compound	space group	functional	remark	net magnetization [Bohr magnetons per atom]
Y3Co2Ge7	Cmmm	DFT-r2SCAN	-	0.00
CsTbTe4	P4/nbm	DFT-r2SCAN	4f moments left out	0.00
SrNb2O6	Pnma	r²SCANh	-	0.00
Li3CaGa2	Cmcm	DFT-r2SCAN	-	0.00
La2Rh4Zn3	R-3m	DFT-r2SCAN	-	0.00
NbMoGaC	P-3m1	DFT-r2SCAN	-	0.00
Ni3Cd2In	P6/mmm	DFT-r2SCAN	-	0.00
Hf8C3N2	R-3m	DFT-r2SCAN	-	0.00